Heusler YAu2In [Fm-3m] by DFT-LDA => energy of formation -0.80 eV/atom
MoP2 [C2/m] by TASK => density of states within about 0.2 eV of the Fermi level 0.205 states/eV per atom
TaRu2ZrN4 [No. 10] by HSE06 hybrid DFT => density of states within about 0.2 eV of the Fermi level 0.291 states/eV per atom
ZnHg2CdTe4 [No. 160] by HSE06 hybrid DFT => volume 33.7 Å³/atom